| Formula | Case | Theory | Remark | Result |
|---|---|---|---|---|
| interstitial fluorine just below the silicon-terminated (10-12) surface of TaSi₂ | the most weakly bound atom of an adsorbed layer of 4.9 F atoms/nm² (5 per cell), with the others left on the surface, most stable site up to 2.15 Å deep | rev-vdW-DF2 | a host atom moved far off its site | F height above the topmost atoms of the clean surface -2.01 Å; minimum F–Si interatomic distance 1.84 Å; minimum F–Ta interatomic distance 2.26 Å; distance from F to its nearest F neighbor in the adlayer 4.41 Å; QTAIM charge of F -0.91 e |
| F in-diffusion saddle point for the Al termination of NiAl(100) | the most weakly bound atom of an adsorbed layer of 4.5 F atoms/nm² (3 per cell), with the others left on the surface, between its most stable site up to 2.15 Å deep and that 2.15 to 4.3 Å deep | rev-vdW-DF2 | - | F height above the topmost atoms of the clean surface -3.82 Å; minimum F–Al interatomic distance 1.81 Å; minimum F–Ni interatomic distance 2.01 Å; distance from F to its nearest F neighbor in the adlayer 6.75 Å; QTAIM charge of F -1.01 e |
| F in-diffusion saddle point for the Si termination of ZrSi₂(021) | axes c < a < b, the most weakly bound atom of an adsorbed layer of 4.9 F atoms/nm² (3 per cell), with the others left on the surface, between its most stable site up to 2.58 Å deep and that 2.58 to 5.16 Å deep | rev-vdW-DF2 | the saddle leads to a state with another adatom moved | F height above the topmost atoms of the clean surface -3.26 Å; minimum F–Si interatomic distance 1.74 Å; minimum F–Zr interatomic distance 2.19 Å; distance from F to its nearest F neighbor in the adlayer 4.22 Å; QTAIM charge of F -0.95 e |
| atomic F on the Al-terminated RuAl(100) surface | the most weakly bound atom of an adsorbed layer of 9.8 F atoms/nm² (7 per cell), with the others left on the surface, most stable site | rev-vdW-DF2 | - | F height above the topmost atoms of the clean surface 1.55 Å; minimum F–Al interatomic distance 1.86 Å; distance from F to its nearest F neighbor in the adlayer 2.86 Å; QTAIM charge of F -0.91 e |
| the transition state for diffusion of F into the Si/Ti-terminated TiSi(210) surface | axes b < c < a, the most weakly bound atom of an adsorbed layer of 10.3 F atoms/nm² (10 per cell), with the others left on the surface, between its most stable site up to 2.15 Å deep and that 2.15 to 4.3 Å deep | rev-vdW-DF2 | - | F height above the topmost atoms of the clean surface -3.03 Å; minimum F–Si interatomic distance 1.83 Å; minimum F–Ti interatomic distance 2.02 Å; distance from F to its nearest F neighbor in the adlayer 4.77 Å; QTAIM charge of F -0.95 e |